Computed values

1. NiBe (Pm-3m), (110) surface: r2SCAN meta-GGA H2O adsorption energy (r2SCAN) -0.49 eV
2. Co3Fe2 (I4/mmm), (110) slab: r2SCAN meta-GGA H2O adsorption energy (r2SCAN) -0.55 eV, NH3 adsorption energy (r2SCAN) -0.89 eV, r2SCAN adsorption energy difference (H2O minus NH3) 0.342 eV
3. W8Ti (I4/mmm): r2SCAN meta-GGA H2O adsorption energy (r2SCAN) -0.70 eV, NH3 adsorption energy (r2SCAN) -1.04 eV, r2SCAN adsorption energy difference (H2O minus NH3) 0.34 eV
4. Mn2ZnF6 (P42/mnm), (110) slab: r2SCAN meta-GGA H2O adsorption energy (r2SCAN) -1.08 eV
5. AlAg8 (I4/mmm), (301) slab: r2SCAN meta-GGA H2O adsorption energy (r2SCAN) -0.34 eV, NH3 adsorption energy (r2SCAN) -0.65 eV, r2SCAN adsorption energy difference (H2O minus NH3) 0.306 eV
6. Ga2Ag13 (P-1): r2SCAN meta-GGA H2O adsorption energy (r2SCAN) -0.25 eV, NH3 adsorption energy (r2SCAN) -0.49 eV, r2SCAN adsorption energy difference (H2O minus NH3) 0.237 eV
7. InNi2BiO6 (R3), (0001) slab: r2SCAN meta-GGA H2O adsorption energy (r2SCAN) -1.05 eV, NH3 adsorption energy (r2SCAN) -1.35 eV, r2SCAN adsorption energy difference (H2O minus NH3) 0.301 eV
8. Ru2Mn2Cu3CaO12 (C2/m), (001) slab: r2SCAN meta-GGA H2O adsorption energy (r2SCAN) -1.49 eV, NH3 adsorption energy (r2SCAN) -1.89 eV, r2SCAN adsorption energy difference (H2O minus NH3) 0.402 eV